TASK predicts that a (001)-oriented IrSbP surface in P21/c (5.8 Å slab) has a work function of 4.55 eV. r²SCAN gives a (100)-oriented ScZrS surface in P4/nmm (7.2 Å slab) a work function of 3.28 eV. GGA-PBEsol predicts that a (010)-oriented Ni3Cu7 surface in C2/m (5.3 Å slab) has a work function of 4.96 eV. GGA-PBEsol gives a (11-20)-oriented PdSn surface in P63/mmc (8.1 Å slab) a work function of 4.47 eV. r²SCAN+SOC predicts that a (100)-oriented LaZr2Ir2 surface in I4/mmm (6.8 Å slab) has a work function of 3.65 eV. HSE03 predicts that a (010)-oriented TaIr5 surface in Cmmm (5.8 Å slab) has a work function of 5.00 eV. SG4 predicts that a (100)-oriented AuSn5P4 surface in I4/mmm (7.8 Å slab) has a work function of 4.48 eV. N12 predicts that the (10-10) surface of Zr6CO2 in P-31m (19.5 Å film) has a work function of 2.83 eV. MS-PBEl predicts that a sheet of HfZrS2Te2 in C2/m (3 layers) has a work function of 4.95 eV. r²SCAN predicts that a film, in (100) orientation, of SrCuO2 (roughly 9 angstroms thick) has a work function of 2.89 eV. HSE predicts that the (11-20) surface of InSbSe2 in R-3m (18.7 Å film) has a work function of 4.12 eV. r²SCAN gives a film, in (11-20) orientation, of Pt7Ni2 (≈7-Å-thick layer, film plane {211} in the underlying cubic frame, outermost Pt exchanged for Au) (remark: doubtful) a work function of 5.11 eV. TM gives a (110)-oriented Ir3ZnGa2 surface in P4/mmm (6.4 Å slab) a work function of 5.07 eV. GGA-PBEsol predicts that a (11-20)-oriented SrCuO6I surface in P312 (7.7 Å slab) has a work function of 6.27 eV. GGA-PBEsol predicts that a (010)-oriented orthorhombic Cu2GeSe3 surface (17.5 Å slab) has a work function of 4.79 eV. rMS-RPBEl gives a (11-20)-oriented BaAu2Sn surface in R-3m (11.9 Å slab) a work function of 3.57 eV.